Calculated properties

An O atom (bonded to 2 Ga and 1 Zn; 2.78 Å from the defect) at an O vacancy holding one H (charge -1; as H on metal; the missing O was bonded to 1 In, 2 Ga and 1 Zn; nearest metals Ga at 1.8 Å, In at 2.5 Å, Ga at 2.5 Å, Zn at 2.7 Å and Zn at 2.9 Å) in low-density non-crystalline InGaZnO₄ (mass density 5.53 g/cm³) was studied in HSE06 on r²SCAN geometries (remark: such values missed their lab check; a learned potential made the glass; it may ionize in a larger cell; metals trap two of the electrons, and in HSE06 such forms are almost never as stable as charge +1; includes a lasting rearrangement of the glass), where its quadrupole coupling C_Q of ¹⁷O equals 5.17 MHz.
The reaction MoCl5 → MoCl4* + Cl* at a full inhibitor layer of thiophene (bound by thiophene → C4H4S*; 2.6 per nm²), less one molecule per cell, on clean (110) facet of Mo (1.54 nm² cell, gas at 10 Pa) was studied in transition-state theory on r²SCAN+rVV10 (remark: not checked against measurements; an upper limit; with estimated vibrations), where its log10 of the reaction probability per collision (400 °C) equals 0.0.
Within PBEsol, the band of the rock of SiH3 bonded to Si (mixed with the motion of the slab's own bonds; 2 modes per cell) at the reacting site after the step SiH4(g) → SiH3* + H* (at the two atoms of one dimer (bare Si and bare Si)) on clean Si0.75Ge0.25(001)-2×1 (2.4 nm² cell) (remark: not checked against measurements; the product may have lower forms) is found to have an infrared intensity (per cell, field normal to the surface) of 1.2 km/mol.
Within rev-vdW-DF2//r²SCAN+rVV10, the reaction NH2* + phenol → OPh* + NH3 on amorphous Si3N4 with 4.3 NH2 and 4.3 NH per nm² (1.16 nm² cell) (remark: not checked against measurements; its edge-sharing tetrahedra may be unusually reactive; one patch of a glass that a learned potential made; the slab has a lower form) is found to have a reaction energy (from the separated reactants to the adsorbed products) of -1.17 eV, a reaction energy (from the separated reactants to the separated products) of -0.69 eV and a desorption energy of the gaseous product of 0.48 eV.
Within ωB97M-V/SMD//B3LYP-D4 with no outer waters, [Fe(OH)(H₂O)₅]²⁺ dissolved in water (octahedral, sextet) is found to have an intrinsic atomic orbital charge on Fe of 1.92 e, a mean intrinsic atomic orbital charge per water ligand of 0.12 e, an intrinsic atomic orbital charge on the hydroxide ligand of -0.53 e, an intrinsic atomic orbital charge on the most positive H of 0.449 e and a spin population on Fe of 4.31.
Within scalar-relativistic r²SCAN, an isolated pair of neutral V and Hg atoms (lowest electronic state found) is found to have an energy of the next electron configuration found above the lowest (1.4 Å apart) of 0.81 eV, an energy of the next electron configuration found above the lowest (1.8 Å apart) of 0.73 eV, an energy of the next electron configuration found above the lowest (2 Å apart) of 0.26 eV, an energy of the next electron configuration found above the lowest (2.2 Å apart) of 0.03 eV, an energy of the next electron configuration found above the lowest (2.4 Å apart) of 0.05 eV and an energy of the next electron configuration found above the lowest (2.6 Å apart) of 0.07 eV.
An inhibitor layer of butanal (bound by butanal → C4H7O* + ½ H2) on clean TiN (100) facet (1.78 nm² cell) was studied in RPBE//r²SCAN+rVV10 (remark: r2SCAN+rVV10 missed its lab check on layers' densities and losses), where its reaction energy per added molecule (from 4.5 to 5 per nm²) equals -0.27 eV and its reaction energy per added molecule (from 5 to 5.6 per nm²) equals 1.36 eV.
perovskite CaTiO₃:Sn (1 Sn_Ti per 8 f.u.) (stress-free, space group P1, pseudocubic axes a ≤ b ≤ c, single domain at 0 K and fixed strain) was studied in PBEsol (remark: the same calculation in r2SCAN+rVV10 missed its lab check; functionals disagree on how polar it is; the cell is polar, so this may be a frozen ferroelectric's response; r2SCAN+rVV10 overestimates undoped CaTiO3's permittivity), where its permittivity between fields of ±1 MV/cm (along a) equals 162, its polarization induced by 1 MV/cm (along a, in the stiffer sense) equals 13.96 μC/cm², its energy density stored at 1 MV/cm (along a, in the stiffer sense) equals 5.50 J/cm³, its polarization induced by 1 MV/cm (along a, in the softer sense) equals 14.53 μC/cm² and its energy density stored at 1 MV/cm (along a, in the softer sense) equals 5.24 J/cm³.
Al_Hf in polar orthorhombic HfO₂ (#29) (charge +1, spin 1, about C1 symmetry, nucleus: O with 1 Al at 1.94 Å and 3 Hf at 2.14 to 2.39 Å, 2.68 Å from the atom with the most spin) was studied in r²SCAN on HSE06 geometries (remark: a lower, rearranged state exists; the electron may be partly the host's own; the sign means little, as η is near 1), where its quadrupole coupling eQVzz/h of ¹⁷O equals -1.05 MHz.
Within PBEsol, antipolar o-ZrO₂ (Pbca) with 6.25% Al cation substitution compensated by 1.56% vacancies on the O sublattice (clamped to the polar phase's (001) plane at -2% biaxial strain, in its own lowest orientation, one quasi-random Zr30Al2O63 cell) (remark: not checked against measurements) is found to have a shortest edge of the pseudocubic cell of 4.933 Å, a middle edge of the pseudocubic cell of 5.136 Å and a longest edge of the pseudocubic cell of 5.228 Å.
Within CCSD(T)//ωB97X-D3(BJ), the gas-phase dissociation AlH(OiPr) → Al(OiPr) + H (remark: not checked against measurements) is found to have a bond dissociation energy at 0 K of 1.42 eV.
interstitial O at the (101) twin boundary in C54 TiSi2 (one solute atom per 0.80 nm², with a the shortest axis and c the longest) was studied in r2SCAN (remark: not checked against measurements; the host has moments that may be an artifact), where its Rice-Wang change in the work of separation per solute atom (negative if embrittling) (solute at its most stable site on either fracture surface) equals -2.83 eV, its change in the work of separation per area (solute at its most stable site on either fracture surface) equals -0.56 J/m² and its free-surface segregation energy from an interstitial site in bulk TiSi2 (negative if bound) (solute at its most stable site on either fracture surface) equals -3.29 eV.
Within r2SCAN, an O vacancy in amorphous In-Ga-Zn oxide (In:Ga:Zn = 2:3:1) (mean over sites) (remark: a learned potential made the glass; not checked against measurements) is found to have a lowest single-hop barrier (charge +2, the vacancy moves) of 0.65 eV.
wurtzite Al₀.₃₃₃Ga₀.₆₆₇N, 180° domain wall, (112̄0) wall plane (the armchair inversion boundary, one random arrangement of 240 sites) was studied in LDA on r²SCAN+rVV10 geometries (remark: not checked against measurements), where its wall energy equals 367 mJ/m² and its mean barrier for the wall to move one step, held flat equals 336 mJ/m².
the reaction Al(N(CH3)2)(Cp)* → Al(N(CH3)2)* + (Cp)* on Al-terminated γ-TiAl(110) was studied in r²SCAN+rVV10//rev-vdW-DF2 (remark: the same calculation in rev-vdW-DF2 missed its lab check; the slab's lower magnetic state isn't used), where its activation barrier from the adsorbed reactant equals 0.93 eV.
the gas-phase dissociative electron attachment e⁻ + NiCl(NH2) → NiCl⁻ + NH2 was studied in B2GP-PLYP-D3(BJ)//ωB97X-D3(BJ) (remark: not checked against measurements; a ground state's spin is unsure), where its thermochemical threshold energy at 0 K equals 1.93 eV.
Within r²SCAN on r²SCAN+rVV10 geometries, a surface Si atom (bonded to 4 C; 0.6 Å below the surface's top heavy atom; one of 12 alike) of 4H-SiC(000-1), with one H on each top C atom is found to have a Bader charge of Si (ground state) of 2.77 e and a Bader charge of Si (with the core hole, counting its charge) of 1.72 e.
polar orthorhombic (Pca21) ZrO2 with Si on 6.25% of the cation sites ((001) film at -3% biaxial strain, one quasi-random Zr30Si2O64 cell, lowest unconstrained path found for polarization reversal in 32 formula units) was studied in PBEsol (remark: not checked against measurements; the path passes a structure below both polar states), where its switching barrier equals 15.5 meV per formula unit.
Tricarbonyl(trimethylenemethane)ruthenium adsorbed on AlN(0001) with θ(NH₂) = 0.75 and θ(NH₃) = 0.25 per top-layer Al atom (1.00 nm² cell) was studied in transition-state theory on HSE06-D3(BJ)//r²SCAN+rVV10 (remark: not checked against measurements; the polar slab has an unscreened field), where its Arrhenius activation energy of molecular desorption (250 °C) equals 0.43 eV, its log10 of the rate constant of molecular desorption in s⁻¹ (150 °C) equals 11.8 and its log10 of the rate constant of molecular desorption in s⁻¹ (250 °C) equals 12.8.
Within LAK on r²SCAN geometries, an O atom (of a hydroxyl; neighbours In at 2.23 Å (which has 6 O), In at 2.35 Å (6 O), In at 2.41 Å (6 O); H at 0.971 Å; 0.97 Å from the defect) at interstitial H (charge +1; as a hydroxyl; nearest metals In at 2.5 Å, In at 2.6 Å, In at 2.6 Å, In at 2.9 Å and In at 3.1 Å) in amorphous phase of In-Ga-Zn-O with 10:1:1 cation stoichiometry (remark: such values missed their lab check; a learned potential made the glass) is found to have a quadrupole coupling C_Q of ¹⁷O of -6.82 MHz and a field-gradient asymmetry η of 0.36.
Within ωB97M-V//ωB97X-D3(BJ), the gas-phase dissociative electron attachment e⁻ + Ti(NHMe)4 → Ti(NHMe)3 + NHMe⁻ (remark: not checked against measurements) is found to have a thermochemical threshold energy at 0 K of 2.97 eV.
N_O in hafnon (HfSiO₄) (charge +2, spin 1/2, about C1 symmetry, nucleus: O with 1 Si at 1.60 Å and 2 Hf at 2.14 to 2.33 Å, 2.48 Å from the atom with the most spin) was studied in DD-PBE0 on HSE06 geometries (remark: a lower, rearranged state exists), where its isotropic ¹⁷O hyperfine coupling a equals -7.42 MHz, its axial ¹⁷O hyperfine coupling b (A∥ = a + 2b) equals -8.94 MHz, its quadrupole coupling eQVzz/h of ¹⁷O equals -2.97 MHz and its net spin on the atom (in its Voronoi cell) equals 0.049 electrons.
Within r²SCAN-D4//ωB97X-D3(BJ), dissociative electron ionisation of an isolated CoF₂Cl molecule giving neutral CoF₂, Cl⁺ and 2 outgoing electrons (remark: not checked against measurements) is found to have a thermochemical threshold energy at 0 K of 15.75 eV.
Within r²SCAN+rVV10, wurtzite AlN:Mg,Zr (12.5 cation% Mg, 12.5 cation% Zr, dopants filling adjacent basal cation planes sequentially) (stress-free, Al36Mg6Zr6N48 cell, single domain) (remark: not checked against measurements) is found to have an elastic constant C11 of 333 GPa, an elastic constant C12 of 122 GPa, an elastic constant C13 of 112 GPa, an elastic constant C33 of 317 GPa and an elastic constant C44 of 73 GPa.